Calculated properties

bixbyite indium(III) oxide (Ia-3, No. 206), complex of a tungsten substitutional on indium and a carbon substitutional on oxygen, charge +3, on the In site with 6 O at 2.13 to 2.23 Å, atom: W with 1 C at 1.90 Å and 5 O at 1.95 to 2.04 Å, part of the defect / r²SCAN ΔSCF (remark: such values missed their lab check, which had only other elements) / W 4f binding energy minus that of tungsten substituting for indium in charge state +3 -1.31 eV / W 4f initial-state CLS vs. W_In (q = +3) -1.18 eV / final-state relaxation contribution to the W 4f BE shift (reference: W on the In sublattice at charge +3) -0.13 eV
one cadmium atom on free-standing monolayer 1H-WS2 with a vacancy of one tungsten and three of its sulfur neighbours (cut from the upper face) / r²SCAN+rVV10 (remark: not checked against measurements; leaving the opening costs more) / penetration barrier from above, relative to the landing site 0.49 eV / E_b(bottom→top) through the sheet, referenced to the landing site 0.53 eV
monoclinic hafnia (P2_1/c, No. 14), complex of an oxygen monovacancy and a tungsten substitutional on hafnium, O site with Hf coordination number 4 and average bond distance 2.20 Å, supercell moment 2 μB for charge +2, 1 μB for charge +1, metastable atomic arrangement for charge +2 / HISS (remark: this method missed its lab check) / (2+/1+) thermodynamic transition level above the valence band edge 3.77 eV / (2+/1+) thermodynamic transition level below the conduction band edge 2.80 eV
amorphous phase of Nb2O5, reaction Nb-O + NH3 → Nb-NH2 + H-O of one molecule with one Nb-O bond, attack on the Nb of an NbO5 unit at one 3.39 Å bond chosen for a low saddle point, leaving O shared by 2 Nb at 113° and 134° to that bond / transition-state theory on r²SCAN+rVV10 (remark: not checked against measurements; a learned potential made the glass; other bonds change too; may be several orders of magnitude too high; the search is unsure in glasses with a metal; the attacked bond doesn't fully break; counted from a lower form of the glass; no tunnelling or back reaction) / common logarithm of the rate per bond in s⁻¹ at sorption equilibrium with 1 bar of gas at 25 °C -2.0
gas-phase dissociative ionization e⁻ + Cu(nacnac)(OH2) → Cu(nacnac) + H2O⁺ + 2 e⁻, nacnac: N,N'-dimethyl-2,4-pentanediiminato / ωB97M-V//ωB97X-D3(BJ) (remark: not checked against measurements) / 0 K thermochemical threshold energy 12.80 eV
interstitial Ni in amorphous SrTiO3, 0 charge state, average over supercells / r²SCAN+rVV10 on r²SCAN geometries (remark: not checked against measurements; a learned potential made the glass) / barrier to diffuse 10 Å from its lowest-energy site 1.81 eV
polar o-phase (Pca21) ZrO2 (100) film with 6 layers of metal ions and vacuum on both sides, 2 In_Zr (top cation layer) + 1 V_O per 1×2 cell, cell area 51 Å², clean slab, polar axis ∥ [001] / r²SCAN+rVV10 (remark: not checked against measurements; the doped film is only metastable) / solution energy per indium atom from bixbyite In2O3, releasing monoclinic ZrO2 0.275 eV per In / doping-induced shift of the dopant-side vacuum level relative to the far-side vacuum level -0.02 eV
otherwise H-covered Si(111), band of the bend of SiH bonded to two Cl and Si (2 modes per cell) at the reacting site after the step SiHCl3(g) → SiHCl2* + Cl* (at two neighbouring top atoms (bare Si and bare Si)), 1.2 nm² cell / PBEsol (remark: not checked against measurements; the product may have lower forms) / I_IR per cell (E ⊥ surface) 49 km/mol
N adatom on β-Si3N4(10-10) bearing 4.5 NH2 and 4.5 NH groups per nm², adsorbate surface density 0.76 × 10¹⁸ m⁻² / RPBE-D3//r²SCAN+rVV10 (remark: not checked against measurements; at best metastable, as a reacted form is lower in r2SCAN+rVV10; a bond of the surface opens) / binding energy to the surface (negative if bound) -1.72 eV / adsorption energy relative to ½ N2 3.33 eV
HCl-mediated Al–N bond scission in the AlN model cluster Al(OH)F(H2O)-NHAl(OH)2(H2O) in water, 3 additional explicit water molecules, 1 M preassociated etchant, incoming ligand binds to the metal first / ωB97M-V/SMD//B3LYP-D4 (remark: this method missed its lab check; the change with temperature is unreliable; the metal has fewer neighbors than in many solids, so may react far more easily than its film; the metal may hold too few waters; ωB97M-V's barriers on metals are below measured ones; forms with a further bridge, which can be much lower, were left out) / overall free-energy barrier ΔG‡ (80 °C, largest climb from the reactants or any earlier minimum) 87.9 kJ mol⁻¹ / log10 of the Eyring rate constant per bond (s⁻¹) at 80 °C and 1 M preassociated etchant -0.1
vacant As site close to the coherent, pseudomorphic Al0.25Ga0.75As/GaAs(001) interface, 5.0 Å deep in Al0.25Ga0.75As from interface 1, site coordinated by 1 Al and 3 Ga / r2SCAN (remark: one site in one model; one charge is only metastable; includes a wider rearrangement of the stack; not converged with the cell's size; the same calculation in HSE06 missed its lab check) / ε(-1/-2) − E_VBM, GaAs 0.87 eV
near-interfacial V_O in an amorphous La2O3/HfO2 bilayer, both layers amorphous, interface 1, depth 1.3 Å into a-HfO2, CN(Hf) = 3, CN(La) = 1 / HISS (remark: one site in one model; a metastable level in HSE06; the glass itself may hold the carrier; not converged with the cell's size; the same calculation in HSE06 missed its lab check) / E_t − E_v (-1/-2), a-La2O3 4.80 eV